{"compound": "L12 TiIr3(311) slab", "system": "6.9 Å film", "method": "vdW-DF-C09", "D(E) averaged from about 0.2 eV below to about 0.2 eV above EF [states/eV per atom]": 0.974}
{"compound": "hexagonal Hf6 P2 Pt1(10-10) slab", "space_group": "P-62m, No. 189", "system": "6.3 Å film", "method": "MS-B86bl", "D(E) averaged from about 0.2 eV below to about 0.2 eV above EF [states/eV per atom]": 0.995}